DFT results

| Formula | Space group | Case | observed | Theory | Remark | Result |
|---|---|---|---|---|---|---|
| H2N–Si(NH)–NH–Si–NH2 dimers at −1% strain | - | - | - | DFT (PBE) | - | strain and steric energy 1.03 eV per dimer; ionisation potential 3.40 eV |
| LaSi<sub>2</sub>P<sub>2</sub>N<sub>7</sub> | Pmn2<sub>1</sub> | - | - | r2SCAN meta-GGA | - | average volume per atom 11.5 Å^3/atom |
| monoclinic Pb3(PO4)2 | C2/c | - | density = 7.43 g/cm³ (low-temperature monoclinic, single crystal, X-ray density) | r2SCAN meta-GGA | - | density ρ 7.26 g/cm³; decomposition energy ΔE<sub>d</sub> (compound minus competing phases) -13 meV per atom; cohesion energy 4.98 eV per atom |
| BaAuSi | P-6m2 | - | - | DFT (PBE) | - | heat of formation -0.60 eV per atom |
| HF with O=C(O)C(Cl)(Cl)Cl at 235 °C and 20000 Pa | - | - | - | PySCF (B3LYP, small basis) | the pressure is the additive's, beside 1,000 Pa of HF | fractional contribution of the additive to the nitride etch rate 0.88; energy of the helper-assisted saddle point on oxide 0.05 eV; base-10 logarithm of the etch rate of the nitride in nm/min -1.46; log₁₀ of the selectivity S for nitride 2.80 |
| LiBiTeO<sub>6</sub> | P312 | - | - | r²SCAN+rVV10 | - | heat of formation -1.21 eV per atom |
| K2BeZnP2 | Pmmn | - | - | r²SCAN+rVV10 | - | calculated band-gap energy 1.16 eV |
| UCr2Si2 | I4/mmm | - | - | DFT (PBE) | - | total magnetic moment per atom 0.46 μB/atom |
| CaYCuBr<sub>6</sub> | C2 | - | - | r²SCAN+rVV10 | - | static dielectric constant κ 5.9 |
| ZnAl<sub>2</sub>Rh<sub>2</sub>O<sub>7</sub> | R3m | (10-11) face | - | r2SCAN meta-GGA | may be polar | surface energy per unit area 1.80 J/m^2 |
| solute Tl in host Cu (T = 480 °C, +1.5 GPa applied) | - | - | - | VASP (PBE) | positive pressure is hydrostatic tension | solute–vacancy exchange barrier 0.156 eV; solute relaxation volume 13.7 Å^3; attempt frequency ν<sub>0</sub> 1.47 THz; log10 solute diff. coeff. (cm2/s) -11.26 |
| magnesium-doped AlN containing 40 mol% GaN, with a dopant concentration of 10^16 cm⁻³, grown at 1050 °C and anion share 1 | - | - | - | VASP (PBEsol with hybrid band edges) | - | E<sub>A</sub> − E<sub>V</sub> 0.943 eV |